Simulation summary

We ran LDA on Be2HgZnSe4 (Cm) (+5.4% shear strain between [100] and [010]) and found that its calculated Eg^dir is 0.930 eV.

When CdAgKS2 (No. 13) is calculated with optB88-vdW, the formation energy is -0.9 eV atom⁻¹.

When Zn4FeMn (No. 123) is calculated with HSE06, the formation energy is 0.0 eV atom⁻¹.

We ran HSE06 on PbBa2SrTeSe3 (No. 6) and found that its calculated density is 5.556 g/cm3, its mean nearest-neighbour (NN) spacing is 3.192 Å, its lattice constant a is 7.992 Å, its lattice parameter b is 4.617 Å, its c-axis length is 8.019 Å and its lattice angle β of the conventional cell is 109.4 °.

When VSc3O4Br4 (No. 42) is calculated with CHGNet 0.3.0+D3(BJ) (machine-learned potential), the mean atomic volume is 20 A^3/atom.

We ran HSE06 on WSc6O12 (No. 148) (+3.6% shear deformation between [1-100] and [0001]) and found that its calculated Eg^dir is 4.896 eV, its E_strain is 4.698 meV atom⁻¹ and its τ_shear is 3.704 GPa.

When CaAl2Ga2O7 (P-1) is calculated with B1WC (remark: doubtful: it includes the strain energy of another functional's geometry), the ΔE_mix vs. C2/c CaGa4O7 and C2/c CaAl4O7 is 2.706 meV atom⁻¹.

When CdCsAs (No. 12) is calculated with r2SCAN (remark: doubtful), the reciprocal of the direction-averaged inverse hole effective mass is 0.414 mₑ.